Task: estimate the r²SCAN+rVV10 result for the reaction SiHCl3(g) → SiHCl2* + Cl* (dissociative adsorption; SiHCl2 goes to the Ge atom and Cl to the B atom) at the two atoms of one dimer (bare Ge and bare B) on otherwise H-covered Ge(001)-2×1 (2.56 nm² cell) (remark: its electronic state is in doubt).
Answer: formed Si-Ge bond length in the final state (FS) 2.37 Å and formed Cl-B bond length in the final state (FS) 1.84 Å